First-principles data

When Ca2Cr2O5 (space group Pbam) (-2% biaxial strain in the (001) plane) is calculated with DFT (r2SCAN) (remark: not the ground state), the maximum distance from O to its first-shell neighbors is 1.989 angstrom and the out-of-plane strain ε⊥ for the (001) orientation is 1.470 %.
When Ge5Si3Sn2 (space group C2, No. 5) is calculated with DFT (PBEsol), the shortest Sn–neighbor distance in the first coordination shell is 2.618 angstrom and the maximum distance from Sn to its first-shell neighbors is 2.635 angstrom.
We ran DFT-LDA on lead copper telluride (PbCuTe2) (space group P4/mmm, No. 123) and found that its frequency of the lowest Γ-point optical mode (negative values denote imaginary frequencies) is -58.87 cm⁻¹.
When C3Si6Sn (space group Cm, No. 8) is calculated with PET-OMAD-S (machine-learned potential), the formation energy from the elements is 0.40 eV per atom.
When cadmium zinc sulfide (CdZn2S3) (space group P3m1, No. 156) is calculated with DFT (r2SCAN), the volume is 21.4 Å³ per atom.
When MgCdZn2O4 (space group Amm2) (-1% uniaxial strain along [100]) is calculated with DFT (PBE), the volume is 14.0 Å³ per atom.
When BSbO4 (space group I-4) is calculated with rSCAN, the volume is 13.1 Å³ per atom.
We ran DFT-LDA on tin copper oxide (Sn3CuO4) (space group P4mm, No. 99) (remark: doubtful) and found that its volume is 16.2 Å³ per atom.
When B2 AlIr is calculated with DFT (PBEsol), the average band velocity magnitude at EF is 4.509 10⁵ m/s.
We ran DFT (PBEsol) on magnesium titanium oxide (Mg3Ti2O7) (space group Cmc21, No. 36) (biaxial ε∥ = -1.2%, (001) plane) and found that its volume is 9.9 Å³ per atom.
We ran HSE03 on hafnium platinum sulfide (HfPtS4) (space group P2/m, No. 10) (biaxial ε∥ = +0.75%, (100) plane) and found that its calculated energy gap is 1.14 eV.
When GeO6SiZr (space group P2, No. 3) (at a pressure of 10 GPa) is calculated with DFT (PBEsol), the calculated lowest direct band-gap energy E_dir is 4.738 eV.